Cu(CH3C(O)CHC(CH2)O) adsorbed on Al-terminated θ-CuAl2(001) by rev-vdW-DF2 (remark: this method missed its lab check) -> formation energy relative to Cu(s), CH₄(g), H₂O(g) and H₂(g) 3.77 eV
wurtzite GaN with 33.3% La on the cation sublattice, (0001) film at +2% biaxial strain, one quasi-random Ga32La16N48 cell by r2SCAN+rVV10 (remark: not checked against measurements; functionals disagree widely) -> thickness-extensional coupling factor squared, k_t² 5.9 %
individual H atom on the (111) surface of Pt by transition-state theory on RPBE with r2SCAN+rVV10's prefactor (remark: the same calculation in r2SCAN+rVV10 missed its lab check on barriers; only a scale, as the barrier is under 3 kT) -> jump rate per path along the easiest diffusion direction at 25 °C 7.5e+11 s⁻¹, jump rate per path along the easiest diffusion direction at 100 °C 1.3e+12 s⁻¹, jump rate per path along the easiest diffusion direction at 250 °C 2.6e+12 s⁻¹, jump rate per path along the easiest diffusion direction at 400 °C 3.7e+12 s⁻¹
amorphous In-Ga-Zn-O (In:Ga:Zn = 1:2:1), O atom (bonded to 1 In and 2 Ga; 3.00 Å from the defect) at interstitial H (charge +1; as a hydroxyl; nearest metals Ga at 2.3 Å, Zn at 2.4 Å, Ga at 2.5 Å, Zn at 2.7 Å and Ga at 2.9 Å) by DFT-r2SCAN (remark: such values missed their lab check; a learned potential made the glass) -> C_Q(¹⁷O) 5.66 MHz, asymmetry η_Q of the quadrupole coupling tensor 0.65
clean Ru(0001) vs. hydroxylated m-ZrO₂(1̄11) with 4.5 bridging OH/nm², initial uptake of bis(ethylcyclopentadienyl)ruthenium after the inhibitor butanal (100 Pa; a full layer wherever it stays), precursor at 10 Pa by transition-state theory on rev-vdW-DF2//r2SCAN+rVV10 (no better than guessing on published processes) (remark: this method missed its lab check on sticking probabilities; first steps on ideal surfaces, not a film's selectivity; this approach missed its lab check on selectivity; uptake on Ru(0001) is rough; uptake on ZrO2 is rough) -> lg of the substrate-to-substrate uptake rate ratio, Ru(0001) divided by ZrO₂, T = 150 °C 2.6, lg of the substrate-to-substrate uptake rate ratio, Ru(0001) divided by ZrO₂, T = 250 °C 2.2, lg of the substrate-to-substrate uptake rate ratio, Ru(0001) divided by ZrO₂, T = 350 °C 1.9
MgAu₂Ga [P6₃/mmc], (0001) top surface, current along [11-20], single crystal with fully diffuse surfaces by r2SCAN + a Boltzmann size-effect model (remark: not checked against measurements; its bulk resistivity comes from a calculation that missed its lab check) -> resistivity of a 5 nm wide square wire at 295 K 27.8 μΩ·cm, resistivity of a 10 nm wide square wire at 295 K 17.0 μΩ·cm, resistivity of a 20 nm wide square wire at 295 K 11.6 μΩ·cm
reaction Al(C2H5)(acac)* → Al(acac)* + C2H5* on Al/Rh-terminated RhAl(110), acac: acetylacetonate by harmonic transition-state theory on r2SCAN+rVV10//rev-vdW-DF2 (remark: the same calculation in rev-vdW-DF2 missed its lab check on barriers) -> log10(k_f/s⁻¹) at 200 °C 4.7, log10(k_f/s⁻¹) at 300 °C 6.5, log10(k_f/s⁻¹) at 400 °C 7.8, common logarithm of the rate constant of the back reaction in s⁻¹ per site, at 300 °C and unit coverages 7.4
adsorbed CH₂F₂ on alpha-cristobalite SiO₂(101), 4.9 single SiOH/nm², coverage 0.61 per nm², intact by r2SCAN+rVV10 -> O-H(surf)···F hydrogen bond length (shortest, H···F) 1.90 Å, largest adsorption-induced change in C-F bond length 0.024 Å, largest adsorption-induced change in C-H bond length -0.002 Å
gas-phase ligand-exchange reaction MoBr₄ + Al(CH₃)₂Cl → MoBr₃Cl + Al(CH₃)₂Br by PW6B95-D3(BJ)//ωB97X-D3(BJ) (remark: not checked against measurements) -> ΔH of reaction at 298 K 9.5 kJ/mol
amorphous In-Ga-Zn oxide (In:Ga:Zn = 1:1:2), Zn atom (bonded to 4 O; 3.07 Å from the defect) at an O vacancy holding one H (charge -1; as H on metal; the missing O was bonded to 1 In and 2 Zn; nearest metals Zn at 1.6 Å, Zn at 1.9 Å, In at 2.0 Å, Zn at 3.0 Å and Zn at 3.1 Å) by DFT-r2SCAN (remark: such values missed their lab check; a learned potential made the glass; it may ionize in a larger cell; metals trap two of the electrons, and in HSE06 such forms are almost never as stable as charge +1) -> QCC C_Q for Zn-67 -18.6 MHz, asymmetry η_Q of the quadrupole coupling tensor 0.38
monoclinic P21/c Hf₀.₇₅Zr₀.₂₅O₂ with uncompensated V_O on 3.12% of the O sites, stress-free, one quasi-random Hf24Zr8O62 cell by DFT-r2SCAN (remark: not checked against measurements) -> ΔE vs. Pca2_1 -49.4 meV per formula unit
Langmuir–Hinshelwood reaction of TaNF₃* with H* yielding TaNF₂* and HF* on N-terminated epsilon-TaN(101̄1) by harmonic transition-state theory on r2SCAN+rVV10//rev-vdW-DF2 (remark: the same calculation in rev-vdW-DF2 missed its lab check on barriers; freeing the products takes more than this barrier; probably too high; only an estimate, as no saddle converged; a reactant or product has no intact minimum) -> base-10 logarithm of the per-site forward rate constant in s⁻¹ at 200 °C and unit coverages -13.4, base-10 logarithm of the per-site forward rate constant in s⁻¹ at 300 °C and unit coverages -8.5, base-10 logarithm of the per-site forward rate constant in s⁻¹ at 400 °C and unit coverages -5.1